DFT results

Crystal & Space group & Theory & V/N [Å^3/atom] \\
\hline
VRh8Pt2 & P-1 & DFT-r2SCAN & 13.9 \\